{"compound": "Na2Ga2GeSe6", "space_group": "Fdd2", "system": "In-for-Ge substitution, 1/4 substitution", "method": "PBEsol", "remark": "doubtful: the moment doesn't fit the electron count, so bands are partly filled on this k-mesh", "total magnetization of the cell [Bohr magnetons]": 0.552, "maximum site-projected spin moment [Bohr magnetons]": 0.069}
{"compound": "orthorhombic MgGeN2", "space_group": "Pna21", "system": "Bi substituting for Mg, 12.5% Bi", "method": "vdW-DF-C09", "total magnetization of the cell [Bohr magnetons]": 1, "maximum site-projected spin moment [Bohr magnetons]": 0.447}
{"compound": "YCuF6", "space_group": "R-3", "system": "neutral F vacancy, 32 atoms per supercell", "method": "r2SCAN", "total magnetization of the cell [Bohr magnetons]": 7, "maximum site-projected spin moment [Bohr magnetons]": 1.265}
{"compound": "KBa2BiO", "space_group": "P4/mmm", "system": "neutral Bi vacancy, 40 atoms per supercell", "method": "r2SCAN+D3(BJ)-ATM", "remark": "doubtful", "total magnetization of the cell [Bohr magnetons]": 0.250, "maximum site-projected spin moment [Bohr magnetons]": 0.004}
{"compound": "lutetium disilicate", "space_group": "C2/m", "system": "Li-for-Si substitution, 1/6 substitution", "method": "MGGAC", "total magnetization of the cell [Bohr magnetons]": 3.001, "maximum site-projected spin moment [Bohr magnetons]": 0.708}
{"compound": "scandium orthoniobate", "space_group": "Pnc2", "system": "Mo-for-Nb substitution, 1/4 substitution", "method": "PBEsol", "total magnetization of the cell [Bohr magnetons]": 1, "maximum site-projected spin moment [Bohr magnetons]": 0.500}
{"compound": "magnesium boronitride", "space_group": "P6_3/mmc", "system": "Rh-for-Mg substitution (3-fold site), 1/24 substitution", "method": "r2SCAN", "total magnetization of the cell [Bohr magnetons]": 1, "maximum site-projected spin moment [Bohr magnetons]": 0.570}
{"compound": "stannite Cu2HgSnS4", "system": "Mo-for-Hg substitution, 1/4 substitution", "method": "r2SCAN+rVV10", "remark": "doubtful: the moment doesn't fit the electron count, so bands are partly filled on this k-mesh", "total magnetization of the cell [Bohr magnetons]": 1.111, "maximum site-projected spin moment [Bohr magnetons]": 0.739}
{"compound": "BaHfN2", "space_group": "P4/nmm", "system": "Ge substituting for N (6-fold site), 1 in 16", "method": "PBEsol", "remark": "doubtful: the moment doesn't fit the electron count, so bands are partly filled on this k-mesh", "total magnetization of the cell [Bohr magnetons]": 0.556, "maximum site-projected spin moment [Bohr magnetons]": 0.157}
{"compound": "K2BaThS4", "space_group": "P2/m", "system": "neutral interstitial Ba, 32 atoms per supercell", "method": "PBEsol", "remark": "doubtful", "total magnetization of the cell [Bohr magnetons]": 0.498, "maximum site-projected spin moment [Bohr magnetons]": 0.045}
{"compound": "SrV3O7", "space_group": "Pmmn", "system": "Nb-for-vanadium substitution (9-fold site), 1/12 substitution", "method": "vdW-DF", "total magnetization of the cell [Bohr magnetons]": 12, "maximum site-projected spin moment [Bohr magnetons]": 1.034}
{"compound": "wolframite-type nickel(II) molybdate", "space_group": "P2/c", "system": "Ti-for-Mo substitution, 1/8 substitution", "method": "r2SCAN", "remark": "not the ground state", "total magnetization of the cell [Bohr magnetons]": 14, "maximum site-projected spin moment [Bohr magnetons]": 1.609}
{"compound": "Cd4Zn4SSe7", "space_group": "P3m1", "system": "neutral F in an interstitial position, 48 atoms per supercell", "method": "mBEEF", "remark": "doubtful", "total magnetization of the cell [Bohr magnetons]": 0.222, "maximum site-projected spin moment [Bohr magnetons]": 0.043}
{"compound": "RbMg4Sb3", "space_group": "R-3m", "system": "In substituting for Mg (4-fold site), 1 in 16", "method": "LDA", "remark": "doubtful", "total magnetization of the cell [Bohr magnetons]": 0.004, "maximum site-projected spin moment [Bohr magnetons]": 0.001}
{"compound": "MgCdSSe", "space_group": "Pmc2_1", "system": "Bi-for-S substitution, 1/8 substitution", "method": "BLYP+D3(BJ)", "total magnetization of the cell [Bohr magnetons]": 1, "maximum site-projected spin moment [Bohr magnetons]": 0.545}
{"compound": "PbCO2Cl", "space_group": "C2/m", "system": "P-for-C substitution, 1/8 substitution", "method": "r2SCAN", "total magnetization of the cell [Bohr magnetons]": 1}
{"compound": "Mg4Zn3O7", "space_group": "R-3m", "system": "In-for-Zn substitution (site 1 of 2), 16.7% In-doped", "method": "PBEsol", "remark": "doubtful", "total magnetization of the cell [Bohr magnetons]": 0.153, "maximum site-projected spin moment [Bohr magnetons]": 0.043}
{"compound": "Ba3InS4Cl", "space_group": "I4/mcm", "system": "neutral Ba vacancy (10-fold site), 36-atom cell", "method": "RS-DDH", "total magnetization of the cell [Bohr magnetons]": 2, "maximum site-projected spin moment [Bohr magnetons]": 0.212}
{"compound": "Fr2ScInBr6", "space_group": "Fm-3m", "system": "Zn substituting for In, 1 in 4", "method": "HSE06", "total magnetization of the cell [Bohr magnetons]": 1, "maximum site-projected spin moment [Bohr magnetons]": 0.383}
{"compound": "mullite-type Bi2Fe4O9", "system": "Cd-for-Bi substitution, 1/4 substitution", "method": "r2SCAN+rVV10", "remark": "not the ground state", "total magnetization of the cell [Bohr magnetons]": 39, "maximum site-projected spin moment [Bohr magnetons]": 4.038}
{"compound": "YPS", "space_group": "P2_1/m", "system": "W-for-Y substitution, 1/8 substitution", "method": "optB88-vdW", "total magnetization of the cell [Bohr magnetons]": 3, "maximum site-projected spin moment [Bohr magnetons]": 2.451}
{"compound": "CsAlH2", "space_group": "Cmcm", "system": "neutral H vacancy, 64 atoms per supercell", "method": "SCAN+rVV10", "total magnetization of the cell [Bohr magnetons]": 1, "maximum site-projected spin moment [Bohr magnetons]": 0.110}
{"compound": "MgCoCrS4", "space_group": "Imma", "system": "Nb-for-Cr substitution, 1/4 substitution", "method": "PBEsol", "remark": "doubtful: the moment doesn't fit the electron count, so bands are partly filled on this k-mesh", "total magnetization of the cell [Bohr magnetons]": 7.111, "maximum site-projected spin moment [Bohr magnetons]": 2.649}
{"compound": "Rh2O3(II)-type aluminum(III) oxide", "system": "Sn-for-Al substitution, 1/16 substitution", "method": "PBEsol", "remark": "doubtful: the cell isn't fully relaxed", "total magnetization of the cell [Bohr magnetons]": 0.926, "maximum site-projected spin moment [Bohr magnetons]": 0.198}